According to PBE-D3, C2H4 on Ca in MgO(001) has a separation between adsorbate and surface site of 3.05 Å and a vacuum level shift of -0.25 eV.